Computed values

1. amorphous InGaZnO$_4$ generated with a cooling rate of 3 K/ps, O atom (bonded to 1 Ga and 3 Zn; 2.87 Å from the defect) at an O vacancy (charge 0; the missing O was bonded to 1 Ga and 3 Zn; nearest metals Ga at 1.6 Å, Zn at 1.8 Å, Zn at 1.8 Å, Zn at 3.1 Å and Ga at 3.4 Å): LAK on r²SCAN geometries (remark: such values missed their lab check; a learned potential made the glass) ¹⁷O quadrupolar coupling constant C_Q 1.54 MHz